DFT results

Compound, Symmetry, Case, Functional, Remark, Result
"GaN(10-10) slab, initially bare, with Cl surface coverage of 12.2 atoms per square nanometre", -, "removal of one surface atom as GaCl3(g), surface area of 0.99 nm² per cell", RPBE//r²SCAN+rVV10, "not checked against measurements; a rebuilt layer, which a real surface needn't reach; an upper bound", "removal energy (at the easiest site found, with any ligands taken from the surface) -0.55 eV"
monoclinic ZrO2, "P2_1/c, #14", "Hg-for-Zr substitution (Hg_Zr), charge -1, spin 1/2, about C1 symmetry, nucleus: O with 3 Zr at 2.15 to 2.25 Å and 1 Hg at 2.22 Å, 4.37 Å from the atom with the most spin", PBEsol on HSE06 geometries, this charge is never the stable one, isotropic ¹⁷O hyperfine coupling a -22.9 MHz; axial ¹⁷O hyperfine coupling b (A∥ = a + 2b) -17.1 MHz; quadrupole coupling eQVzz/h of ¹⁷O -3.70 MHz; net spin on the atom (in its Voronoi cell) 0.108 electrons
cleavage of the Si–Ge bond by aqueous OH⁻ in the Si(OH)2F-GeH3 cluster model of SiGe, -, "microsolvated by 3 extra waters, 1 mol/L etchant, associative route", ωB97M-V/SMD//B3LYP-D4, this method missed its lab check; ωB97M-V's barriers for Ge and SiGe are far above those from measured etch rates, "Gibbs energy barrier at 25 °C (largest rise from the reactants or any minimum reached first) 51.3 kJ/mol; log10 of the Eyring rate per bond in s⁻¹ (25 °C, 1 mol/L of etchant) 3.8; log10 of the second-order Eyring rate constant per bond in L mol⁻¹ s⁻¹ (25 °C, dilute limit) 7.8"
rutile SnO2, P42/mnm, "Re on Sn's site, charge +2, spin 1/2, about D2h symmetry, nucleus: O with 3 Sn at 2.05 to 2.10 Å, 3.78 Å from the atom with the most spin, mean of 4 alike", HSE06 hybrid DFT, -, net p spin on the atom (in its PAW sphere) 0.009 electrons